{"formula": "Nb1 Ni1 Pt1 Ta1", "sg": "P4mm", "xc": "r2SCAN", "plasma frequency ω_p [eV]": 4.72, "rms band velocity at the Fermi level [×10⁵ m/s]": 5.18, "figure of merit ρ_0λ [×10⁻¹⁶ Ω m²]": 11.9, "lowest Drude plasma frequency [eV]": 3.85, "ω_p,max [eV]": 5.10, "resistivity–mean free path product along the best axis [×10⁻¹⁶ Ω m²]": 10.2}
{"formula": "Fe1 Mn2 V1", "sg": "F-43m", "xc": "r2SCAN", "vanadium site moment [μ_B]": -2.11, "iron site moment [μ_B]": 2.81}
{"formula": "As1 Pt5 Zn1", "sg": "P4/mmm", "xc": "r2SCAN", "ρλ figure of merit along the worst transport axis [×10⁻¹⁶ Ω m²]": 15.8}
{"formula": "NdSmO2Se", "sg": "P3m1", "xc": "r2SCAN", "heat of formation [eV/atom]": -3.33}
{"formula": "Ba2 Si1 Te4", "sg": "Pnma", "xc": "r2SCAN+rVV10", "average net Bader charge per Ba atom [e]": 1.45, "average net Bader charge per Si atom [e]": 1.05, "average net Bader charge per Te atom [e]": -0.99}
{"formula": "Pd6 Y5", "sg": "Cmmm", "xc": "r2SCAN", "ħω_p (intraband, unscreened) [eV]": 3.70, "minimum principal-axis bare plasma energy ħω_p,min [eV]": 3.18, "energy of the lowest plasmon mode [eV]": 10.79, "localised surface plasmon Q factor (−ε_1/ε_2) for 633 nm light": 0.07, "solar absorptivity of the opaque material [%]": 44, "T_lum (film thickness 10 nm) [%]": 31}
{"formula": "Ta6MnIn", "sg": "Pm-3", "xc": "r2SCAN + SOC", "orbital contribution to the Ta magnetic moment with spins oriented along the a axis [μ_B]": -0.037, "orbital contribution to the Mn magnetic moment with spins oriented along the a axis [μ_B]": -0.033, "orbital contribution to the In magnetic moment with spins oriented along the a axis [μ_B]": 0.003}
{"formula": "BaAl2O4 (barium aluminate)", "sg": "Pnma", "xc": "r2SCAN", "V_zz(Ba) [×10²¹ V/m²]": 30.1, "EFG asymmetry parameter η at the Ba site": 0.89, "absolute value of eQV_zz/h at the barium nucleus [MHz]": 172, "highest Ba NQR frequency [MHz]": 96.5}